DFT results

LDA predicts that Pd in Fm-3m has a spin moment at the Pd site of 0.00 Bohr magnetons.